TiW (Cmmm, orthorhombic), -3% biaxial strain in the (001) plane; MACE-MPA-0 (machine-learned potential); lowest optical phonon at the zone centre (negative if imaginary): 138.7 cm⁻¹
WSSe (Cm, monoclinic), +1.6% biaxial strain in the (100) plane; GFN1-xTB (tight binding); volume: 18 Å³ per atom
PtMn (P4/mmm), -0.5% biaxial strain in the (110) plane; GGA-PBEsol (remark: not the ground state); strain normal to the (110) plane: 0.550 %
Sn2SbPCl2, nanosheet; r²SCAN+SOC; formation energy: -0.4 eV per atom
Si (silicon) (C2/m, monoclinic), +1.2% uniaxial strain along [100]; GFN1-xTB (tight binding) (remark: without LO-TO splitting); highest zone-center phonon frequency: 462 cm⁻¹ [lab value: unstrained Si (Fd-3m): highest zone-centre phonon = 523 cm⁻¹ (298 K, Raman scattering)]
WVC2 (Pmm2), +2% biaxial strain in the (001) plane; optB88-vdW; volume: 10 Å³ per atom
NbW3S7Se (Pm, monoclinic); DFT-LDA; volume: 17 Å³ per atom
MgAg2SiS4 (I-4, tetragonal); DFT-LDA; theoretical smallest direct gap: 1.786 eV
CsCl-type ruthenium monosilicide (Pm-3m, cubic), +2.4% shear strain between [001] and [110]; r²SCAN; energy relative to the unstrained cell: 1.316 meV/atom; shear stress: 1.644 GPa
Al5InGa2Sb2As6 (Pm, monoclinic), +2% uniaxial strain along [010]; GGA-PBEsol; longest distance from In to its first shell of neighbours: 2.781 Å; mean transverse strain: -0.522 %
Sb5As3 (Cm, monoclinic); GGA-PBEsol; theoretical band gap: 0.0 eV
InSbTe3, sheet, +2% biaxial strain in its plane; GGA-PBEsol (remark: doubtful); ionization potential: 5.0 eV
Ga3Al3As5Sb (Cm), +1% biaxial strain in the (001) plane; mBJ; mean electron effective mass: 0.16 electron masses
B1 indium monoselenide; DFT-LDA; density of states within about 0.2 eV of the Fermi level: 0.490 states/eV per atom; mean Fermi velocity: 8.649 10⁵ m/s
SiGe3O8 (Immm); GGA-PBEsol (remark: without LO-TO splitting); highest zone-center phonon frequency: 847 cm⁻¹
ZrWO5 (I4mm, tetragonal); DFT-LDA; lattice constant a: 5.228 Å; lattice constant c: 9.618 Å; density: 4.486 g/cm³; mean distance to the nearest neighbour: 1.846 Å
BaSc2HfO6 (P4/mmm, tetragonal); GGA-PBEsol; volume: 13 Å³ per atom
PdNiSi2 (P21/m); GGA-PBEsol; shortest distance from Pd to its first shell of neighbours: 2.429 Å; longest distance from Pd to its first shell of neighbours: 2.833 Å
BeZnO2 (P3m1, trigonal); PET-OMAD-S+D3(BJ) (machine-learned potential); volume: 9 Å³ per atom
ScY2N3 (P-3m1, trigonal); MACE-MPA-0 (machine-learned potential); bulk modulus: 174 GPa
MnS2 (manganese disulfide) (Pa-3, cubic), spins ferromagnetic; DFT-LDA; net magnetic moment: 0.3 μB per atom
Mo5Al3 (I4/mcm, tetragonal); DFT-LDA; density of states within about 0.4 eV of the Fermi level: 0.584 states/eV per atom
AgCdVO4 (Pnma, orthorhombic); PBE+U; largest spin moment on one atom: 0.000 μB
Ag6AsPO8 (P23, cubic), at 8 GPa; PBE+D3 (remark: doubtful); density of states within about 0.4 eV of the Fermi level: 0.069 states/eV per atom